DFT results

amorphous InGaZnO4 (cooled at 3 K/ps), O atom (of a hydroxyl; neighbours Zn at 2.07 Å (which has 4 O), In at 2.22 Å (6 O), In at 2.29 Å (6 O); H at 0.975 Å; 0.97 Å from the defect) at interstitial H (charge -1; as a hydroxyl; nearest metals Zn at 2.3 Å, Zn at 2.5 Å, In at 2.6 Å, In at 2.6 Å and Ga at 3.0 Å) by HSE06 on r2SCAN geometries (remark: such values missed their lab check; a learned potential made the glass; it may ionize in a larger cell; metals trap two of the electrons, and in HSE06 such forms are almost never as stable as charge +1) -> ¹⁷O quadrupole coupling constant (C_Q) -5.48 MHz, η_Q 0.36